Computed values

Crystal & Case & Functional & Remark & Result \\
\hline
a-HfO$_2$ (6.7 OH/nm²) & reaction [C8H17S]* + Hf(NMe2)4 → NMe2* + [C8H17S]Hf(NMe2)3 (Hf(NMe2)4 = tetrakis(dimethylamido)hafnium) at a full inhibitor layer of 1-octanethiol (bound by OctSH + OH* → C8H17S* + H2O; 4.2 per nm²), less one molecule per cell,, 10 Pa gas pressure, 1.19 nm² cell & transition-state theory on ωB97M-V//r2SCAN+rVV10 & not checked against measurements; from a constrained structure, not a true saddle; one patch of a glass that a learned potential made; the products lie above the transition state; with estimated vibrations & Arrhenius activation energy for reaction from the adsorbed state (250 °C) 0.40 eV; log10(k/s⁻¹) from the adsorbed state at 250 °C 3.7; base-10 logarithm of the reverse rate coefficient in s⁻¹ at 250 °C 12.6; log10 of the reactive sticking coefficient at 250 °C -8.7 \\
bare W(110) & reaction LaCp3 → C15H14La* + H* (by C-H scission; LaCp3 = tris(cyclopentadienyl)lanthanum) at a full inhibitor layer of butanethiol (bound by BuSH → C4H9S* + ½ H2; 6.1 per nm²), less one molecule per cell,, 1.48 nm² cell, gas at 10 Pa & transition-state theory on optB88-vdW//r2SCAN+rVV10 & not checked against measurements; from a constrained structure, not a true saddle; the inhibitors move aside, over an unknown barrier; the reference layer relaxed to a lower form; the top may be a constrained point on the way into the layer; with estimated vibrations & Arrhenius activation energy for reaction from the adsorbed state (250 °C) 4.08 eV; log10(k/s⁻¹) from the adsorbed state at 250 °C -28.3; log10 of the reactive sticking coefficient at 250 °C -37.1 \\
bare Cu(111) & reaction [C7H5O2]* + HfCl4 → Cl* + [C7H5O2]HfCl3* at a full inhibitor layer of benzoic acid (bound by PhCOOH → C7H5O2* + ½ H2; 5.4 per nm²), 1.48 nm² cell, gas at 10 Pa & transition-state theory on optB88-vdW//r2SCAN+rVV10 & not checked against measurements; an inhibitor lifts off the surface, over an unknown barrier; from a constrained structure, not a true saddle; includes a rearrangement of the surface; the top may be a constrained point on the way into the layer; with estimated vibrations & Arrhenius activation energy for reaction from the adsorbed state (250 °C) 1.90 eV; log10(k/s⁻¹) from the adsorbed state at 250 °C -4.3; log10 of the reactive sticking coefficient at 250 °C -17.0 \\
bare amorphous Al2O3 & reaction RuCp2 → Ru(C5H5)* + C5H5* (RuCp2 = bis(cyclopentadienyl)ruthenium), 1.11 nm² cell, gas at 10 Pa & transition-state theory on r2SCAN+rVV10 & this method missed its lab check on sticking probabilities; a lower path may exist; includes a rearrangement of the surface; one patch of a glass that a learned potential made & Arrhenius activation energy for reaction from the adsorbed state (250 °C) 2.57 eV; log10 of the forward prefactor in s⁻¹ at 250 °C, with the adsorbed state as the initial state 14.0; log10(k/s⁻¹) from the adsorbed state at 250 °C -10.8; log10 of the site-normalised forward rate (s⁻¹) at 250 °C, reverse step neglected -13.4 \\
bare (0001) face of ruthenium & reaction HfCp2Me2 → C12H15Hf* + H* (by C-H scission; HfCp2Me2 = bis(cyclopentadienyl)dimethylhafnium) at a full inhibitor layer of butanethiol (bound by BuSH → C4H9S* + ½ H2; 5.7 per nm²), less one molecule per cell,, 10 Pa gas pressure, 1.57 nm² cell & transition-state theory on rev-vdW-DF2//r2SCAN+rVV10 & not checked against measurements; an unconfirmed saddle; the inhibitors move aside, over an unknown barrier; with estimated vibrations & Arrhenius activation energy for reaction from the adsorbed state (250 °C) 1.83 eV; log10(k/s⁻¹) from the adsorbed state at 250 °C -7.1; base-10 logarithm of the reverse rate coefficient in s⁻¹ at 250 °C 4.8; log10 of the reactive sticking coefficient at 250 °C -20.1 \\
a-SiO$_2$ (4.1 OH/nm²) & reaction C4H11O2Si* + H2 → C4H12O2Si + H* at a full inhibitor layer of butyltrihydroxysilane (bound by Si(nBu)(OH)3 + H* → SiC4H11O2* + H2O; 2.8 per nm²), 10 Pa gas pressure, 1.45 nm² cell & transition-state theory on rev-vdW-DF2//r2SCAN+rVV10 & r2SCAN+rVV10 missed its lab check on layers' densities and losses; one patch of a glass that a learned potential made; the slab has a lower form & Arrhenius activation energy for reaction from the adsorbed state (250 °C) 2.55 eV; log10(k/s⁻¹) from the adsorbed state at 250 °C -14.3; base-10 logarithm of the reverse rate coefficient in s⁻¹ at 250 °C -3.5; Arrhenius-form activation energy for release of the gaseous product from the surface at 250 °C 1.22 eV; 250 °C desorption rate constant of the gaseous product, as log10(k/s⁻¹) 7.7; log10 of the reactive sticking coefficient at 250 °C -26.9 \\
native cobalt oxide, modelled as wurtzite CoO(0001) with 5.7 bridging OH/nm² & reaction C6H11O* + H2O → C6H12O + OH* at a full inhibitor layer of 3-hexyne (bound by hexyne + H* → C6H11*; 2.8 per nm²), 10 Pa gas pressure, 1.40 nm² cell & transition-state theory on r2SCAN+rVV10 & this method missed its lab check on layers' densities and losses; a higher saddle may lie on the way; includes a rearrangement of the surface; the top comes before the co-reactant splits & Arrhenius activation energy for reaction from the adsorbed state (250 °C) 1.27 eV; log10 of the forward prefactor in s⁻¹ at 250 °C, with the adsorbed state as the initial state 13.4; log10(k/s⁻¹) from the adsorbed state at 250 °C 1.1 \\
O-terminated TiN(111) with 1 ML O on the sites of the next N layer and H on 1/3 of the O atoms & reaction C5H13O3Si* + H2O → C5H14O3Si + OH* at a full inhibitor layer of trimethoxy(propyl)silane (bound by Si(nPr)(OMe)3 + H* → SiC5H13O2* + CH4O; 1.8 per nm²), 10 Pa gas pressure, 1.62 nm² cell & transition-state theory on r2SCAN+rVV10 & this method missed its lab check on layers' densities and losses; a higher saddle may lie on the way & Arrhenius activation energy for reaction from the adsorbed state (250 °C) 2.40 eV; log10 of the forward prefactor in s⁻¹ at 250 °C, with the adsorbed state as the initial state 12.3; log10(k/s⁻¹) from the adsorbed state at 250 °C -10.9; base-10 logarithm of the reverse rate coefficient in s⁻¹ at 250 °C -8.9; log10 of the reactive sticking coefficient at 250 °C -20.7 \\
bare (110) face of molybdenum & reaction [C7H5O2]* + MoO2Cl2 → Cl* + [C7H5O2]MoO2Cl* at a full inhibitor layer of benzoic acid (bound by PhCOOH → C7H5O2* + ½ H2; 2.0 per nm²), 10 Pa gas pressure, 1.54 nm² cell & transition-state theory on rev-vdW-DF2//r2SCAN+rVV10 & not checked against measurements; a lower path may exist; from a constrained structure, not a true saddle; the top may be a constrained point on the way into the layer; with estimated vibrations & Arrhenius activation energy for reaction from the adsorbed state (400 °C) 1.52 eV; log10(k/s⁻¹) from the adsorbed state at 400 °C 1.8; base-10 logarithm of the reverse rate coefficient in s⁻¹ at 400 °C 9.7; log10 of the site-normalised forward rate (s⁻¹) at 400 °C, reverse step neglected 1.4 \\
amorphous Si3N4 with 4.3 NH2 and 4.3 NH per nm² & reaction [C8H18O3P]* + Ru(tmm)(CO)3 → [C8H18O3P]Ru(tmm)(CO)2* + CO (Ru(tmm)(CO)3 = tricarbonyl(trimethylenemethane)ruthenium) at a full inhibitor layer of octylphosphonic acid (bound by OctPO3H2 + NH2* → PC8H18O3* + NH3; 4.3 per nm²), less one molecule per cell,, 1.16 nm² cell, gas at 10 Pa & transition-state theory on rev-vdW-DF2//r2SCAN+rVV10 & not checked against measurements; a lower path may exist; a structure isn't fully relaxed; energies may be too low, as the slab itself rearranged; from a constrained structure, not a true saddle; its edge-sharing tetrahedra may be unusually reactive; one patch of a glass that a learned potential made; the reference layer relaxed to a lower form; the slab has a lower form; with estimated vibrations & Arrhenius activation energy for reaction from the adsorbed state (250 °C) 5.30 eV; log10(k/s⁻¹) from the adsorbed state at 250 °C -37.6; log10 of the reactive sticking coefficient at 250 °C -50.2 \\
silicon (100)-(2×1) surface in which every dimer carries one OH group and one hydrogen atom (OH always on the same side of the row) & reaction O-H* + Ru(tmm)(CO)3 → O-Ru(CO)3(tmm·H)* (Ru(tmm)(CO)3 = tricarbonyl(trimethylenemethane)ruthenium), 10 Pa gas pressure, 1.18 nm² cell & transition-state theory on r2SCAN+rVV10 & this method missed its lab check on sticking probabilities & Arrhenius activation energy for reaction from the adsorbed state (250 °C) 0.97 eV; log10 of the forward prefactor in s⁻¹ at 250 °C, with the adsorbed state as the initial state 12.2; log10(k/s⁻¹) from the adsorbed state at 250 °C 2.8; base-10 logarithm of the reverse rate coefficient in s⁻¹ at 250 °C 3.3; log10 of the site-normalised forward rate (s⁻¹) at 250 °C, reverse step neglected -6.0 \\
bare C54-TiSi2(001) & reaction HfCl4 → HfCl3* + Cl* at a full inhibitor layer of pyridine (bound by pyridine → C5H4N* + H*; 3.8 per nm²), less one molecule per cell,, 1.57 nm² cell, gas at 10 Pa & transition-state theory on optB88-vdW//r2SCAN+rVV10 & not checked against measurements; a higher saddle may lie on the way; the slab has a lower form; with estimated vibrations & Arrhenius activation energy for reaction from the adsorbed state (250 °C) 1.52 eV; log10(k/s⁻¹) from the adsorbed state at 250 °C -1.5; log10 of the site-normalised forward rate (s⁻¹) at 250 °C, reverse step neglected -1.5 \\